FeHf2ZrN5 (space group Pbam) / DFT (r2SCAN) / crystal density: 8.37 g/cc / decomposition energy ΔEd (compound minus competing phases): 70 meV atom⁻¹ / cohesive energy of the solid: 6.63 eV per atom / electronic DOS g(EF): 0.18 per eV per atom
triclinic AsIr2O5 (space group P-1, triclinic) / r2SCAN+rVV10 / crystal density: 9.22 g/cc / decomposition energy ΔEd (compound minus competing phases): 127 meV atom⁻¹ / cohesive energy of the solid: 4.99 eV per atom
rhombohedral Pb2PoS (space group R-3m, rhombohedral) / DFT (r2SCAN) / crystal density: 8.55 g/cc / decomposition energy ΔEd (compound minus competing phases): 75 meV atom⁻¹ / cohesive energy of the solid: 3.13 eV per atom
Li2Mn2GaTe5 (space group P1) / DFT (r2SCAN) / crystal density: 4.52 g/cc / decomposition energy ΔEd (compound minus competing phases): 70 meV atom⁻¹ / cohesive energy of the solid: 3.03 eV per atom / electronic DOS g(EF): 0.33 per eV per atom
monoclinic strontium magnesium indium nitride (Sr2MgIn2N4) (space group P21/m, monoclinic) / DFT (r2SCAN) / crystal density: 5.45 g/cc / decomposition energy ΔEd (compound minus competing phases): 73 meV atom⁻¹ / cohesive energy of the solid: 3.81 eV per atom / electronic DOS g(EF): 0.03 per eV per atom
monoclinic NiO5Si2 (space group C2/c, monoclinic) / r2SCAN+U / crystal density: 3.83 g/cc / decomposition energy ΔEd (compound minus competing phases): 117 meV atom⁻¹
orthorhombic barium zirconium selenide (space group Cmc21, orthorhombic) / r2SCAN+rVV10 / crystal density: 5.47 g/cc / decomposition energy ΔEd (compound minus competing phases): 74 meV atom⁻¹ / cohesive energy of the solid: 5.15 eV per atom / electronic DOS g(EF): 0.02 per eV per atom
tetragonal strontium tantalum oxide (SrTa3O4) (space group I4/mcm, tetragonal) / DFT (r2SCAN) / crystal density: 10.11 g/cc / decomposition energy ΔEd (compound minus competing phases): 391 meV atom⁻¹ / cohesive energy of the solid: 6.81 eV per atom / electronic DOS g(EF): 0.31 per eV per atom
monoclinic LaHf4Mo2 intermetallic (space group C2/m, monoclinic), treated as non-magnetic / DFT (r2SCAN) / crystal density: 11.39 g/cc / cohesive energy of the solid: 5.82 eV per atom / electronic DOS g(EF): 0.87 per eV per atom
rhombohedral Hf2W3Zn intermetallic (space group R-3m, rhombohedral) / DFT (r2SCAN) / crystal density: 15.32 g/cc / decomposition energy ΔEd (compound minus competing phases): 179 meV atom⁻¹ / cohesive energy of the solid: 6.37 eV per atom / electronic DOS g(EF): 1.01 per eV per atom
SrNiHf2O6 (space group I4/mmm) / r2SCAN+U / crystal density: 7.21 g/cc / decomposition energy ΔEd (compound minus competing phases): 199 meV atom⁻¹
triclinic ruthenium niobium oxide (RuNb2O5) (space group P-1, triclinic) / DFT (r2SCAN) / crystal density: 5.44 g/cc / decomposition energy ΔEd (compound minus competing phases): 95 meV atom⁻¹ / cohesive energy of the solid: 6.60 eV per atom / electronic DOS g(EF): 0.15 per eV per atom
Ni2TiSiO6 (space group Pna21) / r2SCAN+U / crystal density: 4.60 g/cc / decomposition energy ΔEd (compound minus competing phases): 37 meV atom⁻¹
orthorhombic yttrium copper oxide (YCuO3) (space group Pnma, orthorhombic) / DFT (r2SCAN) / crystal density: 5.92 g/cc / decomposition energy ΔEd (compound minus competing phases): 31 meV atom⁻¹ / cohesive energy of the solid: 5.58 eV per atom
monoclinic V2PdAu2 intermetallic (space group C2/m, monoclinic), treated as non-magnetic / DFT (r2SCAN) / crystal density: 13.16 g/cc / cohesive energy of the solid: 4.09 eV per atom / electronic DOS g(EF): 1.235 per eV per atom
KGaSiO4 (space group P31c) / DFT (r2SCAN) / crystal density: 3.23 g/cc / decomposition energy ΔEd (compound minus competing phases): -38 meV atom⁻¹ / cohesive energy of the solid: 5.37 eV per atom
rhombohedral niobium aluminum carbide (NbAl2C3) (space group R-3m, rhombohedral) / r2SCAN+rVV10 / crystal density: 4.48 g/cc / decomposition energy ΔEd (compound minus competing phases): 257 meV atom⁻¹ / cohesive energy of the solid: 6.33 eV per atom / electronic DOS g(EF): 0.07 per eV per atom
orthorhombic BErH6 (space group Pban, orthorhombic) / HSE06+D3 / crystal density: 4.68 g/cc
triclinic As3NbO3 (space group P-1, triclinic), treated as non-magnetic / r2SCAN+rVV10 / crystal density: 5.14 g/cc / cohesive energy of the solid: 5.02 eV per atom / electronic DOS g(EF): 0.108 per eV per atom
triclinic vanadium gallium silicide (VGaSi2) (space group P-1, triclinic) / DFT (r2SCAN) / crystal density: 5.09 g/cc / decomposition energy ΔEd (compound minus competing phases): 60 meV atom⁻¹ / cohesive energy of the solid: 4.50 eV per atom / electronic DOS g(EF): 0.49 per eV per atom
monoclinic chromium iron arsenide (CrFe3As3) (space group Cm, monoclinic) / r2SCAN+rVV10 / crystal density: 7.02 g/cc / decomposition energy ΔEd (compound minus competing phases): 67 meV atom⁻¹ / cohesive energy of the solid: 4.09 eV per atom / electronic DOS g(EF): 0.50 per eV per atom
orthorhombic zinc titanium oxide (Zn2Ti2O5) (space group Pmn21, orthorhombic) / r2SCAN+U / crystal density: 5.04 g/cc / decomposition energy ΔEd (compound minus competing phases): 94 meV atom⁻¹
orthorhombic NbPS (space group Immm, orthorhombic) / DFT (r2SCAN) / crystal density: 5.28 g/cc / decomposition energy ΔEd (compound minus competing phases): 42 meV atom⁻¹ / cohesive energy of the solid: 5.22 eV per atom / electronic DOS g(EF): 0.46 per eV per atom [experimental value: density 5.29 g/cm³ (powder)]
orthorhombic copper aluminum phosphide (Cu3AlP2) (space group Pmm2, orthorhombic) / r2SCAN+rVV10 / crystal density: 5.05 g/cc / decomposition energy ΔEd (compound minus competing phases): 34 meV atom⁻¹ / cohesive energy of the solid: 4.14 eV per atom / electronic DOS g(EF): 0.20 per eV per atom